With DFT (r2SCAN), we obtain for Th2ScH6 in Immm, No. 71 a crystallographic density D_x of 7.78 g cm⁻³, a signed distance to the hull of all other phases (positive above) of 28 meV/atom, a cohesive energy per atom of 3.91 eV per atom and a density of states at the Fermi level of 0.18 per eV per atom.
Calculations on half-Heusler ZrCoSb with hybrid DFT (HSE06) yield a calculated direct gap E_g^dir of 2.53 eV.
With Meep, on r²SCAN with the gap of HSE06, we obtain for ullmannite-type IrSbSe a 365 nm extinction ratio as a wire-grid polarizer of 53.3 dB and a TM transmittance of the wire-grid polarizer at 365 nm of 55 %.
With r²SCAN+U, we obtain for CuNi4O5 in P-1, No. 2 a signed distance to the hull of all other phases (positive above) of 33 meV/atom.
Calculations on the (310) face of PbSn2PoTe2 in Pnma, No. 62 with r²SCAN+rVV10 yield a specific surface energy of 0.33 J m-2.
With DFT (r2SCAN), we obtain for HfTa2ReOsB2 in Amm2 a formation energy of -0.71 eV per atom.
Calculations on ordered In0.5Ga0.5F3 in Pbcn, No. 60 with DFT (r2SCAN) yield a formation energy of -2.84 eV per atom.
Calculations on Cs3AgAl4O8 in Pca21, No. 29 with DFT (r2SCAN) yield a net magnetic moment μ of 0.00 μ_B/atom.
With r²SCAN+rVV10 with the gap of HSE06, with independent particles, we obtain for Li3Zr3Rh3Sn2Si in Imm2, No. 44 a n_max at 1550 nm of 4.08.
With r²SCAN+U, we obtain for Ca5CuO6 in C2/m a formation energy of -2.81 eV per atom.
Calculations on lead aluminate (PbAl2O4) in P21, No. 4 (temperature: 300) with Boltzmann equation in PET-MAD, on a structure that the potential relaxed and DFT didn't yield a wave-like tunneling fraction of κ_L at room temperature from the Boltzmann transport equation with a machine learning potential of 33.94 %, a relative contribution of four-phonon processes to the scattering of heat-carrying modes at room temperature, from the Boltzmann transport equation with a machine-learned potential of 12.5 %, a Λ_50 at room temperature (phonon BTE, MLIP) of 3.1 nm, a lattice thermal conductivity along the a axis at room temperature from the Boltzmann transport equation with a machine learning interatomic potential of 1.81 W/m-K, a MLIP-based phonon thermal conductivity in the b direction at room temperature from Boltzmann transport theory of 1.61 W/m-K and a c-axis phonon thermal conductivity κ_ph at room temperature (Boltzmann transport equation, MLFF) of 1.83 W/m-K.
Calculations on CaPbSe2 in P4/mmm, No. 123 with r²SCAN+rVV10 yield a net magnetic moment μ of 0.00 μ_B/atom.
Calculations on GeRuTe in Pmn21 with optB86b-vdW yield a volume per atom of 19.6 Å^3/atom.
Calculations on AgGa3 in Pmm2, No. 25 (spin-orbit: if heavy) with r²SCAN with the coupling to phonons yield a r2SCAN electronic specific heat coefficient γ, including any spin-orbit correction of 5.04 mJ/(mol K²).
Calculations on Hg2TeF5 in P41212, No. 92 with r²SCAN+rVV10 yield a net magnetic moment μ of 0.00 μ_B/atom.
With DFT (r2SCAN), we obtain for the (310) surface of ZnMn4N5 in I4/m a specific surface energy of 0.91 J m-2.